Formula & Symmetry & Functional & Mean Bader basin volume (Tl) [Å³] & Mean Bader basin volume (Fe) [Å³] & Mean Bader basin volume (Br) [Å³] \\
\hline
TlFe2Br6 & C2 & r2SCAN+U+rVV10 & 33.3 & 13.7 & 40.0 \\